Simulation summary

* Al(CH3CH(CH2)CH3)3 adsorbed on Al/Ni-terminated NiAl(110) precovered with 3.0 (Cp) per nm², A = 1.64 nm²: r2SCAN+rVV10//rev-vdW-DF2 (remark: a rough estimate, and no saddle; the path's top lies elsewhere) penetration energy of the molecule through the preadsorbed layer vs. gas phase 0.34 eV
* Ru(acac)2(CO)2 adsorbed on Ru(0001) precovered with 1.9 acac per nm², 1.59 nm² cell, acac: acetylacetonate: r2SCAN+rVV10//rev-vdW-DF2 (remark: a rough estimate, and no saddle) penetration energy of the molecule through the preadsorbed layer vs. gas phase 0.12 eV
* SiH4 adsorbed on the Mo(110) surface precovered with 8.9 × 10^14 Cl atoms/cm², A = 1.12 nm²: r2SCAN+rVV10//rev-vdW-DF2 (remark: a rough estimate, and no saddle) penetration energy of the molecule through the preadsorbed layer vs. gas phase 0.68 eV
* Al(CH3)2Cl adsorbed on the CH3-precovered Al-terminated θ-CuAl2(001) surface (6.8 CH3/nm²), A = 1.46 nm²: r2SCAN+rVV10//rev-vdW-DF2 (remark: a rough estimate, and no saddle) penetration energy of the molecule through the preadsorbed layer vs. gas phase 0.18 eV
* Si3H8 adsorbed on Si-terminated TaSi2(10-12) precovered with 6.5 I per nm², 1.53 nm² cell: r2SCAN+rVV10//rev-vdW-DF2 (remark: the search may have missed a lower arrangement of the layer; a rough estimate, and no saddle) penetration energy of the molecule through the preadsorbed layer vs. gas phase 1.43 eV